DFT results

With rVV10, we obtain for C9H10P2 [P21] an E$_{form}$ of 0.0 eV/atom.

With OFR2, we obtain for W$_{2}$TiSiC$_{4}$ [P3m1] an E$_{form}$ of 0.1 eV/atom.

Calculations on Zn$_{2}$Al$_{2}$SiGeO$_{8}$F$_{2}$ [C2] with r2SCAN yield an E$_{form}$ of -2.6 eV/atom.

Calculations on LaGa$_{2}$Si$_{2}$ [P$\bar{3}$m1] with optB88-vdW yield an E$_{form}$ of -0.4 eV/atom.

With LDA, we obtain for Zr$_{3}$TeS$_{5}$ [P31m] (remark: doubtful: it includes the strain energy of another functional's geometry) an E$_{form}$ of -1.5 eV/atom.

Calculations on Rb$_{2}$TeO$_{4}$ [I4/mmm] with HSE06 (remark: doubtful: it includes the strain energy of another functional's geometry) yield an E$_{form}$ of -1.4 eV/atom.

With PET-OMat-S (machine-learned potential), we obtain for HfNbMnFe [F$\bar{4}$3m] an E$_{form}$ of -0.2 eV/atom.

With PBEsol, we obtain for Ca2MoO5 [I4mm] an E$_{form}$ of -2.5 eV/atom.